crystal  space group  theory  result
As2 F8 Zn1  No. 15  r2SCAN+rVV10  hole effective mass along b 3.9 m0; effective hole mass along a direction tilted 10° from the normal to the a–b plane 8.0 m0; hole eff. mass (10° from a) 18 m0
Co2 Pd1 Te4  No. 227  HSE06 hybrid DFT  bandgap calculated with spin–orbit coupling (SOC) 0.00 eV
VW3(PO4)6  P1  r2SCAN+U  m*_DOS (electrons) 4.0 m0; effective conduction band density of states (300 K) 2e+20 cm^-3; energy distance to the next-lowest conduction band with the same spin orientation 0.07 eV; E_CBM(opposite spin) − E_CBM 0.54 eV; hole effective mass mh* 26 m0; mdh* 9.9 m0
Fe2 Ge1 Nb1  No. 225  r2SCAN meta-GGA  d ln μ/d ln V of the magnetic moment μ 2.36; bulk modulus B 174 GPa
Ba2 O7 Pa2  No. 74  r2SCAN meta-GGA  Bader volume averaged over Ba sites 25.1 Å^3; Bader volume averaged over Pa sites 16.0 Å^3; Bader volume averaged over O sites 16.2 Å^3
Cu1 Ta1 Te2  No. 11  r2SCAN meta-GGA  formation energy per atom -0.29 eV per atom
Br6 K1 Li1 Np1  No. 163  HSE06 hybrid DFT  calculated smallest valence-to-conduction band separation at the same k-point 3.19 eV
Ga6 La2 Mn1  No. 225  r2SCAN meta-GGA  occupation n_4s per Ga atom 1.1; centroid of the occupied Ga 4s PDOS (EF = 0) -6.03 eV; occupation n_4p per Ga atom 2.0; centroid of the occupied Ga 4p PDOS (EF = 0) -2.82 eV
WMoRh4  C2/m  r2SCAN meta-GGA  small-sphere absorption in water over the 400–700 nm range 6.6 μm²/μm³; small-sphere absorption in water over the 700–1350 nm range 2.6 μm²/μm³
NaYS2 (sodium yttrium sulfide)  No. 166  r2SCAN meta-GGA  m*_DOS (electrons) 1.4 m0; effective conduction band density of states (300 K) 4.4e+19 cm^-3; energy distance from the lowest conduction band to the next 2.60 eV; hole effective mass mh* 1.1 m0; mdh* 2.3 m0; Nv at 300 K 8.5e+19 cm^-3
CuAgGa  C2/m  r2SCAN meta-GGA  interband part of Im ε(ω) at a photon energy of 0.5 eV 58; interband part of Im ε(ω) at a photon energy of 0.75 eV 51; interband part of Im ε(ω) at a photon energy of 1 eV 42; interband part of Im ε(ω) at a photon energy of 1.25 eV 26; interband part of Im ε(ω) at a photon energy of 1.5 eV 19; interband part of Im ε(ω) at a photon energy of 2 eV 15
Nb2 Rh1 Se6  No. 12  r2SCAN+rVV10  Drude plasma frequency 2.36 eV; RMS Fermi velocity 3.96 ×10⁵ m/s; product of electrical resistivity ρ and carrier mean free path λ 36.2 ×10⁻¹⁶ Ω m²; lowest plasma frequency ωp 0.61 eV; maximum Drude plasma frequency 3.83 eV; product of bulk resistivity and mean free path (ρ0λ) along the optimal axis 14.3 ×10⁻¹⁶ Ω m²